Simulation summary

crystal, space group, system, theory, remark, formation energy from the elements [eV/atom], measured
Sr₂AsF, "P4/mmm, tetragonal", -, SevenNet-l3i5 (machine-learned potential), -, -2.2, -
GeInSbS₄, "I-4m2, tetragonal", -, PBEsol, -, -0.3, -
NiGa2Te4, P-42m, -, PBE, -, -0.2, -
Ca₂OCl₂, "Cmmm, orthorhombic", -, SevenNet-0+D3(BJ) (machine-learned potential), -, -2.6, -
L10 FePd, P4/mmm, spins ferromagnetic, PBE, doubtful: it includes the strain energy of another functional's geometry, 0.0, -
SnGeSSe, "Pmc2₁, orthorhombic", -, PBEsol, -, -0.4, -
HfV₃O₈, "P-4m2, tetragonal", -, PBE, -, -2.5, -
La4CuAlO8, C2/m, -, MACE-MPA-0 (machine-learned potential), -, -3.1, -
Ag₃Au₃Sn₂, "Pm, monoclinic", -, revPBE, doubtful: it includes the strain energy of another functional's geometry, 0.0, -
CoAuCu, "P3m1, trigonal", -, PBE, -, 0.2, -
MgZnO₂, "P3m1, trigonal", P3m1 order with 17% unlike pairs, MACE-MPA-0 (machine-learned potential), -, -2.2, -
rock-salt GeS, Fm-3m, -, PBEsol, -, -0.3, "GeS (orthorhombic, Pnma): formation enthalpy = -69 kJ/mol"
Mo₃WS₈, -, atomically thin sheet, PET-OMat-S (machine-learned potential), -, -0.7, -
Ag5PS4Cl2, Amm2, -, TPSS, doubtful: it includes the strain energy of another functional's geometry, -0.2, -
Mg₇Se₂Te₅, "R3m, rhombohedral", -, PBE, -, -1.0, -
WMo₄S₁₀, "Cm, monoclinic", -, PBE+D3(BJ), -, -1.0, -